Computed values

HfFeNi₄ in F4̄3m by r2SCAN → unscreened plasma frequency 2.87 eV, v_F,rms 3.11 ×10⁵ m/s, resistivity–mean free path product (ρλ) 22.5 ×10⁻¹⁶ Ω m², transport spin polarization P_t 70 %